crystal, system, method, remark, result
Cr3Si on 6H-SiC(000-1), -, r2SCAN with HSE06 band edges, this method failed its lab check, electron barrier 0.97 eV; hole barrier 1.94 eV
AlAs0.5Sb0.5/AlAs0.75Sb0.25 on InP(110), -, HSE06 with spin–orbit coupling, -, electron barrier from the first layer into the second -0.060 eV; hole barrier from the first layer into the second 0.138 eV; theoretical first layer's gap 1.520 eV; theoretical second layer's gap 1.599 eV
Al(001) contact on As-terminated GaAs(001) with As replaced by Se at the interface, 1.56×10¹⁴ cm⁻², r2SCAN, an idealized interface; this method failed its lab check on Si and Ge, shift of the electron barrier (doped less clean) -0.31 eV
ZnxMg1−xSe (x = 0.125)/MgS1−xSex (x = 0.5625) interface (substrate: InP(001)), -, HSE06 with spin–orbit coupling, -, electron barrier from the first layer into the second 0.163 eV; hole barrier from the first layer into the second 0.270 eV; theoretical first layer's gap 3.296 eV; theoretical second layer's gap 3.729 eV
Pm-3m CsBr(110) on R-3 ZnTiO3(10-14), -, r2SCAN+rVV10 with HSE06 band edges, -, valence offset (film less substrate) 0.77 eV; conduction offset (film less substrate) 1.57 eV
amorphous B0.9Al0.1N1 on GaN, -, dielectric-dependent PBE0, a learned potential made the glass, theoretical insulator gap 4.910 eV
InAs1−xPx (x = 0.125)/InP interface (substrate: GaP0.3125Sb0.6875(001)), -, HSE06 with spin–orbit coupling, -, electron barrier from the first layer into the second 0.407 eV; hole barrier from the first layer into the second 0.510 eV; theoretical first layer's gap 0.445 eV; theoretical second layer's gap 1.362 eV
hexagonal Ti (10-11) deposited on cubic CdS (110), -, r2SCAN+rVV10, -, shortest distance across 2.31 Å; interface dipole -0.83 eV
La0.5Y0.5Ga0.75Lu0.25O3/CaZr0.75Hf0.25O3 on Sr0.5Ca0.5Hf0.5Sn0.5O3(001), -, a dielectric-dependent hybrid with spin–orbit coupling, -, hole barrier from the first layer into the second 0.496 eV; theoretical first layer's gap 5.853 eV; theoretical second layer's gap 6.229 eV
SiO2 (110) [I-42d]/scheelite-type SrZnF4 (101), -, r2SCAN+rVV10 with HSE06 band edges, -, valence offset (film less substrate) 0.15 eV; conduction offset (film less substrate) 0.32 eV
BaxPb1−xHfO3 (x = 0.5)/PbZrxTi1−xO3 (x = 0.5) interface (substrate: PbZr0.5Ti0.5O3(001)), -, a dielectric-dependent hybrid with spin–orbit coupling, -, hole barrier from the first layer into the second -0.408 eV; theoretical first layer's gap 3.956 eV; theoretical second layer's gap 3.160 eV
MgS0.75Se0.125Te0.125/AlxGa1−xAs (x = 0.3125) interface (substrate: Ge(110)), -, HSE06 with spin–orbit coupling, this method failed a lab check: barrier for electrons, electron barrier from the first layer into the second -0.141 eV